DFT results

PET-OMAD-S (machine-learned potential) predicts that YNbN<sub>2</sub> [R-3m, rhombohedral] has a formation energy per atom of -1.6 eV/atom.